{"compound": "K2YO6I", "space_group": "Fm-3m", "system": "+3% biaxial strain in the (001) plane", "method": "HSE06+BSE", "E_b (lowest direct exciton) [eV]": 1.286, "real part of the complex refractive index at 589 nm with excitonic effects": 1.938}
{"compound": "BaSrNb2O6", "space_group": "Fm-3m", "method": "GGA-PBEsol", "average volume per atom [Å³ per atom]": 13}